DFT results

We ran r²SCAN on CrSn₆Ge₆Te₁₃ (R3) and found that its modulus of rigidity is 19 GPa and its Young's modulus (Y) is 47 GPa.